the aqueous half-reaction [Ce(C2H6O7P2)(H2O)7]²⁺ + e⁻ ⇌ [Ce(C2H6O7P2)(H2O)6]⁺ + H2O, ligand, in any protonation state: 1-hydroxyethane-1,1-diphosphonate
functional: ωB97M-V/C-PCM//B3LYP-D4 with no outer waters and a literature proton hydration energy
remark: the same calculation in ωB97M-V/SMD missed its lab check
E⁰ vs. standard hydrogen electrode: 2.31 V

TaAs in I4₁md, free-standing 1.17 nm thick (001) film, 8 atomic planes, different top and bottom terminations (top: Ta), ordered array of 8.4 N adatoms per nm² on the upper surface, at 300 K, current flow in the better-conducting in-plane ⟨100⟩ direction
functional: r²SCAN
remark: not checked against measurements
ballistic conductance per unit width: 5.49 G₀/nm
G_ballistic/A: 0.363 ×10¹⁵ S/m²
bulk-normalized ballistic conductance per area: 8.89
σ/σ_bulk (same constant τ): 6.58

gaseous RhCp(PH3), name: (cyclopentadienyl)(phosphine)rhodium
functional: G0W0@ωB97X-D3(BJ)//ωB97X-D3(BJ)
remark: not checked against measurements; a ground state's spin is unsure
BE of occupied level 13 (levels counted from the highest, degeneracies grouped): 12.9 eV
BE of occupied level 14 (levels counted from the highest, degeneracies grouped): 13.4 eV
BE of occupied level 15 (levels counted from the highest, degeneracies grouped): 13.4 eV
BE of occupied level 16 (levels counted from the highest, degeneracies grouped): 13.6 eV
BE of occupied level 17 (levels counted from the highest, degeneracies grouped): 14.0 eV
BE of occupied level 18 (levels counted from the highest, degeneracies grouped): 14.0 eV

amorphous mixed oxide of indium, gallium and zinc in the atomic proportions 2:3:1, Ga atom (bonded to 5 O; 3.53 Å from the defect) at an O vacancy with one H 2.9 Å away (charge -1; as H on metal; the missing O was bonded to 1 In and 2 Ga; the metals nearest to the vacant site are Ga at 1.4 Å, Ga at 1.6 Å, In at 2.2 Å, Ga at 2.8 Å and Ga at 3.5 Å)
functional: LAK on r2SCAN geometries
remark: such values missed their lab check; a learned potential made the glass; metals trap two of the electrons, and in HSE06 such forms are almost never as stable as charge +1
⁷¹Ga NMR quadrupolar coupling parameter C_Q: -27.1 MHz

thermal atomic layer deposition of rhodium on Rh(100) with Rh(EtCp)(chd) as the precursor and O₂ as the co-reactant, doses: 10 Pa for 2 s then 100 Pa for 10 s, with 5 s purges, chd: 1,3-cyclohexadiene
functional: a mean-field microkinetic model on r2SCAN+rVV10//rev-vdW-DF2 (worse than guessing on published processes)
remark: this model missed its lab check; the model has no sink for the precursor's carbon, so any that stays limits growth; saturation is unsure, as dense layers rebuild the surface
lower limit of the ALD temperature window (scanned from 50 to 400 °C): 225 °C

PtAl₂ in Fm3̄m, Mo diffusion by exchange with a vacancy, substitutional on the Al site, paired with an Al vacancy, chemical potentials limited by the elemental phases or spontaneous vacancy formation, competing compounds neglected
functional: r²SCAN
remark: this method missed its lab check; diffusion in real samples may be far faster
Q with thermal equilibrium vacancies (Pt-rich limit): 2.33 eV
Q with thermal equilibrium vacancies (Al-rich limit): 3.78 eV

alpha-Al2O3 in R-3c, C on O's site next to Ga on Al's site, charge -1, spin 1/2, about C1 symmetry, nucleus: C with 1 Ga at 1.86 Å and 3 Al at 1.89 to 1.98 Å, part of the defect and with the most spin
functional: r2SCAN on HSE06 geometries
spin density integrated over the atom's Voronoi cell: 0.739 electrons

amorphous mixed oxide of indium, gallium and zinc in the atomic proportions 3:1:1, O atom (neighbours In at 2.08 Å (which has 4 O), In at 2.21 Å (5 O), In at 2.32 Å (6 O), In at 2.34 Å (4 O); 3.19 Å from the defect) at an O vacancy holding one H (charge 0; as H on metal; the missing O was bonded to 1 In and 3 Zn; nearest metals Zn at 2.0 Å, Zn at 2.0 Å, In at 2.2 Å, Zn at 2.8 Å and In at 3.0 Å)
functional: r²SCAN
remark: not checked against measurements; a learned potential made the glass; it may ionize in a larger cell; this form is never the stable one in HSE06
contact hyperfine parameter for O-17: -125 MHz
smallest-magnitude principal value of the ¹⁷O hyperfine tensor: -105 MHz
principal ¹⁷O HFCC (middle in magnitude): -105 MHz
principal value of A(¹⁷O) with the largest magnitude: -164 MHz

P on Si's site with added H near the interface of HfO2 on Si(001), 3.1 Å into the Si from interface 1, the upper (001) face of Si against HfO2
functional: TASK
remark: one site in one model; one charge is only metastable; its depth differs with its charge; the same calculation in HSE06 missed its lab check
+2/+1 CTL with respect to the VBM of Si: 2.14 eV
+2/0 CTL with respect to the VBM of Si: 1.14 eV
0/-2 CTL with respect to the VBM of Si: 1.58 eV

amorphous Ga-Zn-O with Ga:Zn = 1:1, Ga atom (neighbours O at 1.81, 1.88, 1.92, 2.04 and 2.08 Å; nearest metal Ga at 2.88 Å; 4.88 Å from the defect) at an O vacancy (charge +1; the missing O was bonded to 2 Ga and 1 Zn; nearest metals Ga at 1.6 Å, Ga at 2.0 Å, Zn at 2.4 Å, Zn at 3.1 Å and Zn at 3.2 Å)
functional: LAK on r2SCAN geometries
remark: a learned potential made the glass; this form is never the stable one in HSE06
atomic s spin population ρ_s in the PAW sphere: 0.002 electrons
p-orbital spin population in the atom's PAW sphere: 0.003 electrons
l = 2 spin population in the atom's PAW augmentation sphere: 0.002 electrons

zinc-blende Ge₀.₅Si₀.₅, interstitial Pt atom (Ptᵢ), ordered structure, neutral charge state
functional: GGA-PBEsol
remark: from a small supercell, whose images affect the defect strongly; rough, as an atom is too loosely held to be harmonic
Pt–Si bond-stretching force constant (3 nearest Si neighbours): 5.7 eV/Å²
Pt–Ge bond-stretching force constant (3 nearest Ge neighbours): 5.2 eV/Å²

α-cristobalite SiO₂(101) slab bearing 4.9 single silanols (≡Si-OH) per square nanometer of surface, band of the Si-O stretch of O bonded to Ru and Si (one mode per cell) at the reacting site after the step O-H* + RuCp2 → O-Ru(C5H5)* + CpH, slab model with a cell area of 1.6 nm²
functional: rev-vdW-DF2
remark: the product may have lower forms
mean bond distance of the stretching bonds: 1.605 angstrom